First-principles data

HSE06 run on AgBr2Rb (space group R-3m) finished: calculated band gap = 3.5 eV